a-HfO2 with an OH site density of 6.7 sites/nm², methoxo(methyl)bis(methylcyclopentadienyl)hafnium adsorbed on a full inhibitor layer of ethanol (bound by EtOH + OH* → C2H5O* + H2O; 5.9 per nm²), 1.19 nm² cell, gas at 10 Pa / transition-state theory on rev-vdW-DF2//r²SCAN+rVV10 (remark: not checked against measurements; one patch of a glass that a learned potential made; with estimated vibrations) / log10 of the equilibrium fractional coverage by the intact molecule, ignoring reactions (250 °C) -8.9
amorphous Si3N4 with surface densities of 4.3 NH2 and 4.3 NH per nm², reaction N-H* + Cu(hfac)2 → N-Cu(hfac)* + Hhfac (Cu(hfac)2 = bis(hexafluoroacetylacetonato)copper), 2.33 nm² cell, gas at 10 Pa / transition-state theory on HSE06-D3(BJ)//r²SCAN+rVV10 (remark: r2SCAN+rVV10 missed its lab check on sticking probabilities; a lower, reacted state exists; an unconfirmed saddle; its edge-sharing tetrahedra may be unusually reactive; one patch of a glass that a learned potential made; the saddle may be that of another motion; the slab has a lower form; with estimated vibrations) / Arrhenius activation energy of the reaction from the adsorbed state (250 °C) 1.51 eV / log10 of the rate constant of the reaction from the adsorbed state in s⁻¹ (250 °C) -1.8 / log10 of the reverse rate constant in s⁻¹ (250 °C) 9.4 / log10 of the reaction probability per collision (250 °C) -6.2
a-SiO2 with an OH site density of 4.1 sites/nm², reaction O-H* + HfCp(NMe2)3 → O-Hf(C5H5)(NMe2)2* + HNMe2 (HfCp(NMe2)3 = (cyclopentadienyl)tris(dimethylamido)hafnium) at a full inhibitor layer of (dimethylamino)dimethyl(octyl)silane (bound by SiMe2(nOct)(NMe2) + H* → SiC10H23* + C2H7N; 2.8 per nm²), 1.45 nm² cell, gas at 10 Pa / transition-state theory on r²SCAN+rVV10 (remark: not checked against measurements; from a constrained structure, not a true saddle; one patch of a glass that a learned potential made; the final products' energy is unknown; the slab has a lower form; with estimated vibrations) / log10 of the net rate per site in s⁻¹, ignoring competing reactions (150 °C) -51.1 / log10 of the net rate per site in s⁻¹, ignoring competing reactions (250 °C) -42.3 / log10 of the net rate per site in s⁻¹, ignoring competing reactions (350 °C) -36.3
bare Cu(110) slab, reaction MoCl5 → MoCl4* + Cl* at a full inhibitor layer of butanethiol (bound by BuSH → C4H9S* + ½ H2; 5.6 per nm²), less one molecule per cell,, 1.08 nm² cell, gas at 10 Pa / transition-state theory on optB88-vdW//r²SCAN+rVV10 (remark: not checked against measurements; from a constrained structure, not a true saddle; the adsorbed precursor is ionized, so this holds only at about one per cell; the inhibitors move aside, over an unknown barrier; the top may be a constrained point on the way into the layer; with estimated vibrations) / log10 of the net rate per site in s⁻¹, ignoring competing reactions (250 °C) 4.1 / log10 of the net rate per site in s⁻¹, ignoring competing reactions (400 °C) 3.8 / log10 of the net rate per site in s⁻¹, ignoring competing reactions (550 °C) 0.9
TiN(100) (clean surface), reaction C6H18NSi2* → CH3* + C5H15NSi2* at a full inhibitor layer of hexamethyldisilazane (bound by SiMe3(NHSiMe3) → Si2C6H18N* + ½ H2; 1.7 per nm²), 1.78 nm² cell / transition-state theory on rev-vdW-DF2//r²SCAN+rVV10 (remark: r2SCAN+rVV10 missed its lab check on layers' densities and losses; an unconfirmed saddle; the saddle may be that of another motion; with estimated vibrations) / Arrhenius activation energy of the forward reaction (250 °C) 1.60 eV / log10 of the rate constant of the forward reaction in s⁻¹ (250 °C) -2.0 / log10 of the forward rate per site in s⁻¹, ignoring the reverse reaction (250 °C) -2.0
bare W(110) slab, reaction C2H5S2* → C2H5S* + S* at a full inhibitor layer of 1,2-ethanedithiol (bound by ethanedithiol → C2H5S2* + ½ H2; 3.4 per nm²), 1.48 nm² cell / transition-state theory on optB88-vdW//r²SCAN+rVV10 (remark: r2SCAN+rVV10 missed its lab check on layers' densities and losses; with estimated vibrations) / Arrhenius activation energy of the forward reaction (250 °C) 0.22 eV / log10 of the rate constant of the forward reaction in s⁻¹ (250 °C) 11.0 / log10 of the forward rate per site in s⁻¹, ignoring the reverse reaction (250 °C) 11.0
Mo(110)-(2×1)-O (0.5 ML, threefold hollow sites), reaction [C6H6N]* + Hf(NMe2)4 → NMe2* + [C6H6N]Hf(NMe2)3 (Hf(NMe2)4 = tetrakis(dimethylamido)hafnium) at a full inhibitor layer of aniline (bound by aniline → C6H6N* + ½ H2; 3.9 per nm²), 1.82 nm² cell, gas at 10 Pa / transition-state theory on rev-vdW-DF2//r²SCAN+rVV10 (remark: not checked against measurements; from a constrained structure, not a true saddle; with estimated vibrations) / log10 of the rate constant of the reaction from the adsorbed state in s⁻¹ (250 °C) -29.6
bare Co(0001) slab, reaction C4H10O3P* + H2 → BuPO3H2 + H* at a full inhibitor layer of butylphosphonic acid (bound by BuPO3H2 → PC4H10O3* + ½ H2; 5.4 per nm²), 1.47 nm² cell / r²SCAN+rVV10 / H-O distance at the transition state (a bond that the reaction forms) 1.20 Å / H-H distance at the transition state (a bond that the reaction breaks) 1.09 Å / O-Co distance at the transition state (a bond that the reaction breaks, shorter of two) 2.05 Å / O-Co distance at the transition state (a bond that the reaction breaks, longer of two) 2.21 Å / lower bound on the transition state's imaginary frequency 986 cm-1 / zero-point correction to the transition-state energy (relative to the separated reactants) 0.05 eV
Mo(110), with half a layer of O in threefold hollows (2×1) versus amorphous SiO2 with 4.1 OH per nm², initial uptake of tricarbonyl(trimethylenemethane)ruthenium with no inhibitor, precursor at 10 Pa / transition-state theory on rev-vdW-DF2//r²SCAN+rVV10 (no better than guessing on published processes) (remark: this method missed its lab check on sticking probabilities; first steps on ideal surfaces, not a film's selectivity; one patch of a glass that a learned potential made; the limits are for a further step that takes 1 s or no time; the reference surface relaxed to a lower form; the slab has a lower form; this approach missed its lab check on selectivity; uptake on O-covered Mo is rough) / lower limit of log10 of the uptake rate on O-covered Mo over that on SiO2 (150 °C) 0.6 / lower limit of log10 of the uptake rate on O-covered Mo over that on SiO2 (250 °C) 0.5 / lower limit of log10 of the uptake rate on O-covered Mo over that on SiO2 (350 °C) 0.5 / upper limit of log10 of the uptake rate on O-covered Mo over that on SiO2 (150 °C) 5.3 / upper limit of log10 of the uptake rate on O-covered Mo over that on SiO2 (250 °C) 6.5 / upper limit of log10 of the uptake rate on O-covered Mo over that on SiO2 (350 °C) 7.6
amorphous Al2O3 with 7.2 OH per nm², reaction O-H* + SiCl4 → O-SiCl3* + HCl, 1.11 nm² cell, gas at 10 Pa / transition-state theory on ωB97M-V//r²SCAN+rVV10 (remark: r2SCAN+rVV10 missed its lab check on sticking probabilities; a lower path may exist; an adduct forms first, over the path's highest saddle; includes a surface proton's move; one patch of a glass that a learned potential made; other bonds change too; the slab has a lower form) / log10 of the net rate per site in s⁻¹, ignoring competing reactions (150 °C) 4.2 / log10 of the net rate per site in s⁻¹, ignoring competing reactions (250 °C) 3.9 / log10 of the net rate per site in s⁻¹, ignoring competing reactions (350 °C) 3.3 / log10 of the net rate per site in s⁻¹, ignoring competing reactions (450 °C) 2.9
clean NiSi(010) facet (space group No. 62 in the Pnma setting, shortest lattice vector b), reaction Ru(EtCp)2 → Ru(EtCp)* + EtCp* (Ru(EtCp)2 = bis(ethylcyclopentadienyl)ruthenium) at a full inhibitor layer of butanethiol (bound by BuSH → C4H9S* + H*; 4.4 per nm²), less one molecule per cell,, 1.13 nm² cell, gas at 10 Pa / transition-state theory on r²SCAN+rVV10 (remark: not checked against measurements; from a constrained structure, not a true saddle; the reference layer relaxed to a lower form; the slab has a lower form; with estimated vibrations) / log10 of the prefactor of the reaction from the adsorbed state in s⁻¹ (250 °C) 13.0 / log10 of the rate constant of the reaction from the adsorbed state in s⁻¹ (250 °C) -27.3
H/Ge(100)-(2×1) at one H per dimer atom, Si2H6 adsorbed, 1.28 nm² cell, gas at 10 Pa / transition-state theory on HSE06-D3(BJ)//r²SCAN+rVV10 (remark: not checked against measurements) / log10 of the equilibrium fractional coverage by the intact molecule, ignoring reactions (250 °C) -6.7